DFT results

According to r²SCAN+DMFT at 600 K with a fixed double counting, paramagnetic, with an assumed rate for phonons, HfMnAs (space group Pnma) has a DMFT resistivity at 600 K of 223 μΩ cm and a DMFT Seebeck coefficient at 600 K of 5.3 uV/K.
According to r²SCAN+DMFT at 600 K with a fixed double counting, paramagnetic, with an assumed rate for phonons, Mn3CoSi4 (space group R3) (remark: with mostly assumed scattering) has a DMFT resistivity at 600 K of 201 μΩ cm.
According to r²SCAN+DMFT at 600 K with a fixed double counting, paramagnetic, with an assumed rate for phonons, hexagonal Mn3Ge has a DMFT resistivity at 600 K of 175 μΩ cm and a DMFT Seebeck coefficient at 600 K of 4.3 uV/K.
According to r²SCAN+DMFT at 600 K with a fixed double counting, paramagnetic, with an assumed rate for phonons, B2 FeCo (space group Pm-3m) (double counting: fixed, bands: r2scan, kelvin: 600) has a DMFT resistivity at 600 K of 83.2 μΩ cm and a paramagnetic DMFT Seebeck coefficient at 600 K of -4 uV/K.
At the r²SCAN+DMFT at 600 K with a fixed double counting, paramagnetic, with an assumed rate for phonons level, CoRu4Si (space group P4/mmm) (remark: with mostly assumed scattering) shows a DMFT resistivity at 600 K of 29 μΩ cm.
According to r²SCAN+DMFT at 600 K with a fixed double counting, paramagnetic, with an assumed rate for phonons, YThCo4B4 (space group P4/mmm) (remark: with mostly assumed scattering) has a DMFT resistivity at 600 K of 50 μΩ cm and a DMFT Seebeck coefficient at 600 K of 0.0 uV/K.
According to r²SCAN+DMFT at 600 K with a fixed double counting, paramagnetic, with an assumed rate for phonons, Fe5Si3 (space group P63/mcm) has a DMFT resistivity at 600 K of 189 μΩ cm.
At the r²SCAN+DMFT at 600 K with a fixed double counting, paramagnetic, with an assumed rate for phonons level, TcCo2Ga4 (space group P4/mmm) (remark: with mostly assumed scattering) shows a DMFT resistivity at 600 K of 44 μΩ cm and a DMFT Seebeck coefficient at 600 K of -34.5 uV/K.
According to r²SCAN+DMFT at 600 K with a fixed double counting, paramagnetic, with an assumed rate for phonons, W2Mn3Si (space group P63/mmc) has a DMFT resistivity at 600 K of 74 μΩ cm.
At the r²SCAN+DMFT at 600 K, paramagnetic, with an assumed rate for phonons level, Al2Ti7O15 (space group C2/m) (remark: with mostly assumed scattering) shows a DMFT resistivity at 600 K of 378 μΩ cm.
At the r²SCAN+DMFT at 600 K with a fixed double counting, paramagnetic, with an assumed rate for phonons level, ScMn2SiC (space group Cmcm) shows a DMFT resistivity at 600 K of 139 μΩ cm.
According to r²SCAN+DMFT at 600 K with a fixed double counting, paramagnetic, with an assumed rate for phonons, V4MoMn (space group P4/mmm) (remark: with mostly assumed scattering) has a DMFT resistivity at 600 K of 19.7 μΩ cm and a paramagnetic DMFT Seebeck coefficient at 600 K of -20 uV/K.
At the r²SCAN+DMFT at 600 K with a fixed double counting, paramagnetic, with an assumed rate for phonons level, TaFe2 (space group P63/mmc) (remark: with mostly assumed scattering) shows a DMFT resistivity at 600 K of 83 μΩ cm.
According to r²SCAN+DMFT at 600 K with a fixed double counting, paramagnetic, with an assumed rate for phonons, MnPtZn2 (space group Pmmn) has a DMFT resistivity at 600 K of 154 μΩ cm and a paramagnetic DMFT Seebeck coefficient at 600 K of 13 uV/K.
At the r²SCAN+DMFT at 600 K with a fixed double counting, paramagnetic, with an assumed rate for phonons level, Co13Ir2 (space group P-1) shows a DMFT resistivity at 600 K of 26 μΩ cm.
At the r²SCAN+DMFT at 600 K with a fixed double counting, paramagnetic, with an assumed rate for phonons level, Fe5B2 (space group C2/c) (double counting: fixed, bands: r2scan, kelvin: 600) shows a DMFT resistivity at 600 K of 95 μΩ cm.